[rev-vdW-DF2] B in-diffusion saddle point for the mixed Al–Ru termination of RuAl(110), B coverage 1.3 × 10¹⁴ cm⁻², lowest-energy adsorption site ↔ lowest-energy subsurface site no deeper than 2.15 Å: height of the boron atom over the uppermost atoms of the pristine surface = -0.36 Å, closest boron–ruthenium contact distance = 1.99 Å, closest boron–aluminum contact distance = 2.09 Å, QTAIM charge of B = -0.59 e
[rev-vdW-DF2] interstitial B in the subsurface region of the Si-terminated C49 TiSi2(021) surface, axes a < c < b, 1.2 B atoms/nm², most stable site up to 2.37 Å deep (remark: the real surface would probably be partly covered by its own adatoms; metastable, as a structure with a displaced host atom lies lower): height of the boron atom over the uppermost atoms of the pristine surface = -2.70 Å, closest boron–silicon contact distance = 1.95 Å, closest boron–titanium contact distance = 2.11 Å, QTAIM charge of B = -1.87 e